Calculated properties

DFT (r2SCAN) gives the ilmenite-type potassium metaantimonate (0001) surface a surface energy of 0.3 J/m².

DFT (r2SCAN) gives the cubic LiPd6Pt (331) surface (#225) a surface energy of 1.8 J/m².

DFT (r2SCAN) predicts that the (10-14) surface of ilmenite FeTiO3 (R-3) has a surface energy of 0.9 J/m².

DFT (r2SCAN) gives the (111) surface of antiperovskite Mn3CuN (Pm-3m) a surface energy of 1.9 J/m².

DFT (r2SCAN) predicts that the (301) surface of Na3U4O12 (Im-3) has a surface energy of 1.1 J/m².

r2SCAN+rVV10 predicts that the hexagonal Sc4Bi3Te (10-15) surface (#194) has a surface energy of 1.0 J/m².

DFT (r2SCAN) predicts that the monoclinic Hf2Ni7 (010) surface (#12) (ISPIN = 1) has a surface energy of 2.6 J/m².

r2SCAN+rVV10 gives the monoclinic MnGe2Se4 (001) surface (#11) a surface energy of 0.2 J/m².

r2SCAN+U gives the tetragonal SrMg24Zn4Ni3O32 (103) surface (#139) (remark: perhaps lowered by a distortion) a surface energy of 1.5 J/m².

DFT (r2SCAN) gives the tetragonal TaPd6Ag (112) surface (#123) a surface energy of 1.6 J/m².

DFT (r2SCAN) gives the monoclinic Be2Ge2As3P (101) surface (#5) a surface energy of 1.0 J/m².

DFT (r2SCAN) predicts that the tetragonal Hf3Ge (310) surface (#86) has a surface energy of 2.0 J/m².